First-principles data

With r2SCAN, we obtain for Cu substituting for Al at the coincidence interface of RuAl(110) with Ti(0001) (one solute atom per 1.26 nm², matched at 10:18 surface cells, rotated by 5.3°, Ti strained by -2.2% and -4.2%) (remark: not checked against measurements; an idealized interface, with no sites tried inside the Ti; a lower structure may exist; a lower, rearranged form isn't counted; the conductor would break within itself first) a free-surface segregation energy from a substitutional site in bulk RuAl (negative if bound) (solute on the Ti fracture surface) of 1.07 eV.